Computed values

bare Si(001)-2×1, reaction SiHCl3(g) → SiCl3* + H* (dissociative adsorption) at facing atoms of two dimer rows (bare Si and bare Si), computational cell spanning 2.36 nm^2 by transition-state theory on RPBE//r2SCAN+rVV10 (remark: r2SCAN+rVV10 missed its lab check on barriers; a bare dimer is flat rather than buckled in some state; a spin crossing wasn't calculated) → log10 reaction rate (s⁻¹ per free site, from the gas, 1 Torr, 400 °C) -8.4, log10 reaction rate (s⁻¹ per free site, from the gas, 1 Torr, 600 °C) -5.9, log10 reaction rate (s⁻¹ per free site, from the gas, 1 Torr, 800 °C) -4.4, log10 reaction rate (s⁻¹ per free site, from the gas, 1 Torr, 1000 °C) -3.2
α-cristobalite SiO2(101) with 4.9 Cl per nm², etch step (*O)3SiCl + H2O(g) → (*O)2SiCl(OH) + *OH (H2O breaking the Si-O back bond), 1.63 nm² cell by transition-state theory on r2SCAN+rVV10 (remark: this method missed its lab check on barriers) → log10 reaction rate (s⁻¹ per free site, from gas, 1 Torr, 25 °C) -15.3, log10 reaction rate (s⁻¹ per free site, from gas, 1 Torr, 250 °C) -7.8, log10 reaction rate (s⁻¹ per free site, from gas, 1 Torr, 600 °C) -3.7, log base 10 of the per-second reaction rate constant of the adsorbed species at 25 °C -10.2, log base 10 of the per-second reaction rate constant of the adsorbed species at 250 °C -1.1, log base 10 of the per-second reaction rate constant of the adsorbed species at 600 °C 3.7
Ge(110), with one H on each top Ge atom, etch step (*Ge)(*GeH)GeF2 + H2O(g) → (*Ge)GeF2(OH) + *GeH2 (H2O breaking the Ge-Ge chain bond; once the site has reacted with 1 HF), 1.36 nm² cell by transition-state theory on r2SCAN+rVV10 (remark: this method missed its lab check on barriers) → log10 reaction rate (s⁻¹ per free site, from gas, 1 Torr, 25 °C) -17.1, log10 reaction rate (s⁻¹ per free site, from gas, 1 Torr, 250 °C) -9.0, log10 reaction rate (s⁻¹ per free site, from gas, 1 Torr, 600 °C) -4.5, log base 10 of the per-second reaction rate constant of the adsorbed species at 25 °C -12.1, log base 10 of the per-second reaction rate constant of the adsorbed species at 250 °C -2.1, log base 10 of the per-second reaction rate constant of the adsorbed species at 600 °C 3.2